* TiIrPt$_{2}$ in P4/mmm, tetragonal: r²SCAN reflectivity (450 nm) 66 %, reflectivity (550 nm) 63 %, reflectivity (633 nm) 63 %, reflectivity (650 nm) 62 %
* Ta2NbRu3 in P4/mmm: r²SCAN reflectivity (450 nm) 55 %, reflectivity (550 nm) 52 %, reflectivity (633 nm) 54 %, reflectivity (650 nm) 54 %
* AuSb$_{2}$ in Pa$\bar{3}$, cubic: r²SCAN reflectivity (450 nm) 65 %, reflectivity (550 nm) 62 %, reflectivity (633 nm) 63 %, reflectivity (650 nm) 63 %
* MgPdP in P2$_{1}$/m, monoclinic: r²SCAN reflectivity (450 nm) 38 %, reflectivity (550 nm) 29 %, reflectivity (633 nm) 28 %, reflectivity (650 nm) 30 %
* Sr$_{2}$AgSi in R3m, rhombohedral: r2SCAN+rVV10 reflectivity (450 nm) 42 %, reflectivity (550 nm) 41 %, reflectivity (633 nm) 37 %, reflectivity (650 nm) 37 %
* YCo2SnC in Cmcm: r²SCAN reflectivity (450 nm) 45 %, reflectivity (550 nm) 49 %, reflectivity (633 nm) 50 %, reflectivity (650 nm) 52 %
* Ni$_{9}$Si$_{4}$B$_{2}$ in I$\bar{4}$2m, tetragonal: r²SCAN reflectivity (450 nm) 47 %, reflectivity (550 nm) 49 %, reflectivity (633 nm) 51 %, reflectivity (650 nm) 51 %
* LaMg2AuIn in I4mm: r²SCAN reflectivity (450 nm) 53 %, reflectivity (550 nm) 61 %, reflectivity (633 nm) 62 %, reflectivity (650 nm) 63 %
* LaMgPd in P$\bar{6}$2m, hexagonal: r²SCAN reflectivity (450 nm) 44 %, reflectivity (550 nm) 59 %, reflectivity (633 nm) 65 %, reflectivity (650 nm) 66 %
* Mg$_{14}$AgAl in P4/mmm, tetragonal: r²SCAN reflectivity (450 nm) 90 %, reflectivity (550 nm) 90 %, reflectivity (633 nm) 90 %, reflectivity (650 nm) 90 %
* Sr4PdCu3 in Pmm2: r²SCAN reflectivity (450 nm) 43 %, reflectivity (550 nm) 56 %, reflectivity (633 nm) 60 %, reflectivity (650 nm) 60 %
* La$_{3}$RhC$_{4}$ in C2/m, monoclinic: r²SCAN reflectivity (450 nm) 35 %, reflectivity (550 nm) 40 %, reflectivity (633 nm) 50 %, reflectivity (650 nm) 51 %
* Rb$_{3}$NaPb$_{2}$F$_{9}$ in P$\bar{3}$m1, trigonal: r²SCAN reflectivity (450 nm) 5 %, reflectivity (550 nm) 4 %, reflectivity (633 nm) 9 %, reflectivity (650 nm) 9 %
* YPt4Cu in F-43m: r²SCAN reflectivity (450 nm) 64 %, reflectivity (550 nm) 59 %, reflectivity (633 nm) 55 %, reflectivity (650 nm) 54 %
* LaIrSi$_{3}$ in I4mm, tetragonal: r²SCAN reflectivity (450 nm) 49 %, reflectivity (550 nm) 50 %, reflectivity (633 nm) 55 %, reflectivity (650 nm) 56 %
* ZrNbGe in I4/mmm, tetragonal: r²SCAN reflectivity (450 nm) 51 %, reflectivity (550 nm) 56 %, reflectivity (633 nm) 57 %, reflectivity (650 nm) 56 %
* Zr$_{2}$Ni in Pnma, orthorhombic: r²SCAN reflectivity (450 nm) 52 %, reflectivity (550 nm) 48 %, reflectivity (633 nm) 53 %, reflectivity (650 nm) 53 %
* Ba$_{2}$Rh$_{5}$Sn$_{4}$ in Fmmm, orthorhombic: r²SCAN reflectivity (450 nm) 42 %, reflectivity (550 nm) 48 %, reflectivity (633 nm) 51 %, reflectivity (650 nm) 52 %
* TaNbSi$_{2}$Sb$_{2}$ in P4mm, tetragonal: r²SCAN reflectivity (450 nm) 55 %, reflectivity (550 nm) 48 %, reflectivity (633 nm) 47 %, reflectivity (650 nm) 47 %
* Ca2Ir3ZnSi4 in P-4m2: r²SCAN reflectivity (450 nm) 43 %, reflectivity (550 nm) 61 %, reflectivity (633 nm) 71 %, reflectivity (650 nm) 71 %
* Ir$_{2}$ZnIn in P4/mmm, tetragonal: r²SCAN reflectivity (450 nm) 47 %, reflectivity (550 nm) 50 %, reflectivity (633 nm) 50 %, reflectivity (650 nm) 50 %
* Sc7Al in Fm-3m: r²SCAN reflectivity (450 nm) 42 %, reflectivity (550 nm) 54 %, reflectivity (633 nm) 62 %, reflectivity (650 nm) 64 %
* CaRuIrSi2 in I-4m2: r²SCAN reflectivity (450 nm) 37 %, reflectivity (550 nm) 49 %, reflectivity (633 nm) 49 %, reflectivity (650 nm) 49 %
* Sr2Au4In3Bi in P-4m2: r²SCAN reflectivity (450 nm) 49 %, reflectivity (550 nm) 61 %, reflectivity (633 nm) 65 %, reflectivity (650 nm) 65 %